First-principles data

HSE06 on r2SCAN+rVV10 geometries predicts that a free-standing (001) film of 2 cation layers cut from β (C2/m) Ga2O3 (indexed on a 12.2 × 3.0 × 5.8 Å cell, bare) (remark: not checked against measurements; the film left that phase as it relaxed, and what it became depends on the search; the k-mesh can miss a band edge) has a mean ionization potential (IP) of the top and bottom surfaces of 7.89 eV, a mean electron affinity of the two faces of 4.76 eV and a calculated VBM–CBM gap (counting any surface states) of 3.13 eV. HSE06-D3(BJ)//r2SCAN+rVV10 predicts that the reaction N2(g) → N2* (addition to dangling bonds; one N atom bonds to each site) at an atom of a step's edge and a top atom bonded to it (bare C and bare Si) on H-covered 4H-SiC(0001) with bilayer steps, apart from the reacting sites (2.62 nm² surface cell) (remark: not checked against measurements) has an adsorption energy before reaction (negative if bound) of -0.26 eV and a reaction energy relative to the separated reactants of 0.83 eV. transition-state theory on r2SCAN+rVV10 gives the reaction O-H* + MoO2Cl2 → O-MoO2Cl* + HCl at a full inhibitor layer of (dimethylamino)trimethylsilane (bound by SiMe3(NMe2) + H* → SiC3H9* + C2H7N; 2.8 per nm²) on amorphous SiO2 with 4.1 OH per nm² (1.45 nm² cell, gas at 10 Pa) (remark: not checked against measurements; one patch of a glass that a learned potential made; the slab has a lower form; with estimated vibrations) a log10 of the net rate per site in s⁻¹ at 250 °C, ignoring competing reactions of -7.8, a log10 of the net rate per site in s⁻¹ at 400 °C, ignoring competing reactions of -6.3 and a log10 of the net rate per site in s⁻¹ at 550 °C, ignoring competing reactions of -5.3. optB88-vdW//rev-vdW-DF2 predicts that the surface reaction HCN_ads → CN_ads + H_ads on NiSi(111), Ni/Si termination (remark: not checked against measurements) has a reaction energy relative to isolated adsorbed species, without coadsorbate interactions of 0.44 eV. PBE0-D3(BJ)//ωB97X-D3(BJ) predicts that the gas-phase dissociative ionization e⁻ + TeHPh → TePh + H⁺ + 2 e⁻ (remark: not checked against measurements) has a reaction threshold energy from thermochemistry at 0 K of 16.18 eV. r2SCAN on r2SCAN+rVV10 geometries predicts that a free-standing α-Al$_2$O$_3$(11$\bar{2}$0) slab (corundum, R$\bar{3}$c) with 3 cation layers (Miller indices referred to a 4.8 × 4.8 × 13.0 Å cell, clean surface) (remark: not checked against measurements; it may have no barrier to the lower form; only metastable) has a surface energy (mean of both faces) of 2.26 J/m2, an energy relative to the bulk α (corundum, R-3c) phase of 834.6 meV per cation and an absolute vacuum-level difference between the two surfaces of 0.00 eV. harmonic transition-state theory on rev-vdW-DF2 gives the reaction CHNC(CH3)NC* → CNC(CH3)NC* + H* on Rh(111) (remark: this method missed its lab check on barriers; no saddle, as the path falls straight to the products) a log10 of the forward rate constant in s⁻¹ at 200 °C of 5.3, a log10 of the forward rate constant in s⁻¹ at 300 °C of 6.8, a log10 of the forward rate constant in s⁻¹ at 400 °C of 7.8 and a log10 k$_b$ (s⁻¹ per site, unit coverages) at 300 °C of 2.2. rev-vdW-DF2 predicts that the reaction Co(Me-amd)2(g) + 2/3 Si3H8(g) → CoSi2(s) + 2 CH3NC(CH3)NCH2(g) + 11/3 H2(g) (Me-amd: N,N'-dimethylacetamidinate) (remark: this method missed its lab check, putting depositions too far uphill) has a ZPE-uncorrected reaction energy (electronic energies only) of -0.26 eV, a reaction free energy at 200 °C with each gas at 1 bar of -2.77 eV, a reaction free energy at 300 °C with each gas at 1 bar of -3.20 eV and a reaction free energy at 400 °C with each gas at 1 bar of -3.64 eV. rev-vdW-DF2//r2SCAN+rVV10 predicts that tricarbonyl(trimethylenemethane)ruthenium adsorbed on a full inhibitor layer of butanethiol (bound by BuSH → C4H9* + S* + ½ H2; 2.7 per nm²) on bare (110) face of tungsten (1.48 nm² supercell) (remark: not checked against measurements) has an adsorption energy of the intact molecule, negative when bound of -0.51 eV. r2SCAN+rVV10 predicts that one H2 molecule in HfO$_2$ in the amorphous state (at one supercell's bottleneck, ringed by 4 Hf and 4 O atoms and centred 1.8 Å from the nearest atom of the empty host, with a closest H–O contact of 1.74 Å) (remark: a learned potential made the glass; for the intact gas, which may also react with the glass) has a hop length d over the migration barrier of 2.7 Å, a maximum net host-atom displacement Δr$_{max}$ for the jump of 0.5 Å, a hopping barrier for that one jump from its shallower minimum, using coarser settings of 0.14 eV and a migration energy E$_m$ for that individual jump from its deeper side, computed with coarser settings of 0.77 eV. TASK predicts that a stack of nitrided SiO2 on Si(001) (interface index 1) (remark: one small model of the interface; the same calculation in HSE06 missed its lab check) has a VBO, Si relative to a-SiO$_2$, E$_v$(Si) − E$_v$(a-SiO$_2$) of 3.62 eV and an E$_{CBM}$(a-SiO$_2$) − E$_{CBM}$(Si) of 3.87 eV. B2GP-PLYP-D3(BJ)//ωB97X-D3(BJ) gives gaseous TiCl(OMe)2 (name: chlorodimethoxotitanium) (remark: not checked against measurements) a vertical ionisation energy (VIE) of 7.38 eV, an ionization energy (adiabatic) of 7.16 eV and a vertical electron affinity EA_v of 0.27 eV. r2SCAN+SOC + Boltzmann transport with a constant mean free path gives tetragonal PdCu$_4$ [P4$_2$/m] (r2SCAN-relaxed structure) (remark: the same calculation in r2SCAN missed its lab check) an ordinary Hall effect (OHE) coefficient in a weak a-axis magnetic field at 295 K (negative for electrons) of -1.27 ×10⁻¹⁰ m³/C, a normal Hall coefficient at 295 K in a weak magnetic field parallel to c (negative for n-type conduction) of 1.96 ×10⁻¹⁰ m³/C and an ordinary Hall coefficient R$_0$ in the weak-field limit at 295 K, averaged over directions (negative for electron-like carriers) of -0.194 ×10⁻¹⁰ m³/C. r2SCAN+rVV10 predicts that the reaction PH* → P* + H* (decomposition of an adsorbed fragment; the group's H moves to a surface Ge atom that is two bonds from its site) bridging the two atoms of one dimer (Ge and Ge) on otherwise clean Si(001)-(2×1) with all first-layer atoms being Ge (2.36 nm² surface cell) (remark: not checked against measurements) has a reaction energy (ΔE$_{rxn}$) of 0.38 eV. HSE06 on r2SCAN geometries gives an O atom (bonded to 3 In and 1 Ga; to 2 In and 1 Ga without the defect; 3.67 Å from the defect) at interstitial H (charge -1; as H on metal; nearest metals Zn at 1.7 Å, Ga at 1.7 Å, Zn at 2.3 Å, Zn at 2.7 Å and Ga at 3.1 Å) in amorphous mixed oxide of indium, gallium and zinc in the atomic proportions 4:1:1 (remark: such values missed their lab check; a learned potential made the glass; usually not the lowest form at this charge; the sign means little, as η is near 1) an oxygen-17 quadrupolar coupling C_Q of -3.26 MHz. PBE0-D3(BJ)//ωB97X-D3(BJ) predicts that the unimolecular decomposition of InHF(g) to InF(g) and H(g) (remark: not checked against measurements) has a ΔE$_{diss}$(0 K) of 0.70 eV. rev-vdW-DF2//r2SCAN+rVV10 predicts that the etch step *Ti + *OH + HF(g) + HF(g) → *Ti-F + HF(g) + H2O(g) (HF turning OH into H2O, with a second HF as the proton's relay) on hydroxylated anatase-phase TiO$_2$(001) at a terminal OH density of 4.7 nm⁻² (1.28 nm² surface cell) (remark: not checked against measurements; other bonds change too) has an E$_a$,rev (from the adsorbed products) of 0.25 eV and a maximum energy climb along the path through desorption, from any state to a later one of 0.83 eV. rev-vdW-DF2 with HSE06 band edges gives interstitial F in rhombohedral Bi2Te3 [R-3m] (with the pure elements as reservoirs) (remark: a lower state may be missing; not checked against measurements) an E$_{form}$ (E$_F$ at midgap) of -2.18 eV and a favoured charge state with the Fermi energy at the middle of the band gap of -1 e. rev-vdW-DF2 predicts that SiClOH(ads) on Si-terminated MoSi$_2$(112), tetragonal phase has a shortest Si(adsorbate)–Si(surface) bond length of 2.30 Å, a shortest adsorbate-to-substrate Si–Mo bond distance of 2.51 Å, an intramolecular O–H bond length of the adsorbed species of 0.97 Å, an intramolecular O–Si bond length of the adsorbed species of 1.66 Å and an intramolecular Si–Cl bond length of the adsorbed species of 2.11 Å. rev-vdW-DF2 predicts that breakdown of Ti(NH$_3$)Br$_2$ already adsorbed on N/Ti-terminated TiN(100) into TiBr$_2$* and NH$_3$* (remark: this method missed its lab check) has a reaction barrier measured from the adsorbed reactant of 0.23 eV. r2SCAN+rVV10 predicts that (Ca, Ti)-codoped GaN in the rocksalt structure (12.5% and 12.5% of cation sites, respectively) (fully relaxed Ga$_{36}$Ca$_6$Ti$_6$N$_{48}$ supercell, one special quasi-random structure) has a mean Bader net atomic charge on gallium of 1.66 e, a mean Bader net atomic charge on titanium of 2.05 e, a mean Bader net atomic charge on calcium of 1.46 e and a mean Bader net atomic charge on nitrogen of -1.68 e. rev-vdW-DF2 predicts that W(CO)$_6$ on the bare copper (111) surface (undissociated, 1.14 molecules/nm²) (remark: the same calculation in r2SCAN+rVV10 missed its lab check; at best metastable, as a reacted form is lower in r2SCAN+rVV10) has an E$_{ads}$ (negative for stable adsorption) of -0.04 eV. rev-vdW-DF2 gives Al(CH$_3$CH(CH$_2$)CH$_3$)2* + TaF$_5$* → Al(CH$_3$CH(CH$_2$)CH$_3$)2F* + TaF$_4$* on the Al-terminated Al$_3$Ta(110) surface (remark: this method missed its lab check) a ΔE‡ from the separately adsorbed reactants of 0.01 eV. r2SCAN with half a core hole predicts that an O atom (neighbours In at 2.11 Å (which has 6 O), In at 2.21 Å (6 O), In at 2.37 Å (6 O), In at 2.38 Å (5 O)) in amorphous mixed oxide of indium, gallium and zinc in the atomic proportions 5:1:3 (quenched structure 2, no defects, broadening of 1 eV, energy axis shifted so the ZnO peak matches experiment) (remark: such values missed their lab check; a learned potential made the glass) has an O K-edge XANES onset energy at σ = 0.25 Mb of 531.06 eV, an O K-edge XAS centroid (528–548 eV) of 537.65 eV, a position of the 1st of 2 absorption peaks at the O K edge of 532.9 eV and an E$_{peak}$ (O K-edge XAS, 2nd of 2 peaks) of 537.9 eV. HSE06-D3(BJ)//r2SCAN+rVV10 predicts that the etch step Cl2(g) → Cl (near the surface, with no covalent bond to it) + Cl (on a further Si), with none of the surface's bonds parted (the first reaction of Cl2 near the Si-Ge back bond of (*Ge)SiCl3; once the site has reacted with 2 Cl2; Ge in place of three of the site's Si neighbours) on Si(100)-(2×1) passivated with one Cl per dimer atom (two per dimer) (1.18 nm² surface cell) (remark: r2SCAN+rVV10 missed its lab check on barriers; a higher saddle may lie on the way; another bond may react more easily; includes the strain of a crowded layer; the product is barely a minimum) has an activation energy of the reverse reaction of 0.07 eV. PBE0-D3(BJ)//ωB97X-D3(BJ) predicts that the H⁻ + SiH(NiPr$_2$)⁺ ion-pair channel of gas-phase SiH$_2$(NiPr$_2$) under electron impact (remark: not checked against measurements) has a reaction threshold energy from thermochemistry at 0 K of 9.15 eV. RPBE gives Mn replacing Rh at the coincidence interface of RhAl(110) with O-terminated α-quartz SiO$_2$(0001) (area per solute 1.25 nm², supercell with 10:6 surface cells, rotation angle 0°, in-plane strains in SiO$_2$ of 0.9% and -1.1%) (remark: not checked against measurements; an idealized interface, with no sites tried inside the SiO2; the partner has distorted) a solute segregation energy to the energetically preferred site from a substitutional site in bulk RhAl (negative if bound) of -2.61 eV. r2SCAN meta-GGA predicts that La on Ga's site in zinc-blende GaP [F-43m] (remark: this charge state isn't settled) has a nearest-neighbour La–P distance, charge state +2 of 2.74 Å, a displacement of La from the lattice site in charge state +2 of 1.05 Å, a nearest-neighbour La–P distance, charge state +1 of 2.70 Å, a displacement of La from the lattice site in charge state +1 of 0.85 Å, a nearest-neighbour La–P distance, charge state 0 of 2.66 Å and a displacement of La from the lattice site in charge state 0 of 0.96 Å. r2SCAN meta-GGA predicts that an In atom (bonded to 5 O; 3.73 Å from the defect) at an O vacancy holding two H (charge +2; as one H on metal and a hydroxyl; the missing O was bonded to 2 In and 2 Zn; nearest metals In at 2.2 Å, In at 2.6 Å, Zn at 2.7 Å, Zn at 3.0 Å and In at 3.8 Å) in amorphous mixed oxide of indium, gallium and zinc in the atomic proportions 2:1:2 (remark: not checked against measurements; a learned potential made the glass; the structure isn't a minimum in HSE06; without the cell's charged background, about 0.2 eV higher per unit of positive charge; with the core hole its sign may differ) has an initial-state ΔBE(In 1s) vs. the In mean in the defect-free film of 0.10 eV and an initial-state contribution to the In 1s binding energy shift, referenced to the same atom with no defect present of -0.14 eV. B3LYP-D4/C-PCM gives the fifth transition state in the aqueous cleavage of the Si-O bond of Si(OH)F2-OSiH3 (a cluster model of SiO2) by HF2⁻ with NH4⁺ (3 further explicit waters, etchant at 1 mol/L, its parts already together, associative path; at this point: Si-O breaks) an interatomic distance r(Si-O) for the bond to the departing group of 2.779 Å and a magnitude of the unstable-mode frequency of 58 cm-1. RPBE//rev-vdW-DF2 gives CH3C(CH2)(CH3)NH2 adsorbed on Ni(111) (remark: the same calculation in rev-vdW-DF2 missed its lab check) a reaction energy to form it from the gases CH$_4$, NH$_3$ and H$_2$ of 4.08 eV. RPBE on rescaled r2SCAN geometries gives a freestanding [111]-oriented nanowire, 1.33 nm in diameter, of cubic rhodium aluminide [Pm$\bar{3}$m] (54-atom Al$_{27}$Rh$_{27}$ repeat unit) (remark: not checked against measurements) an energy ΔE above the bulk crystalline phase (T = 0 K) of 0.481 eV atom⁻¹ and a (E − E$_{bulk}$)/A at 0 K (A the nominal surface area) of 1.88 J/m2.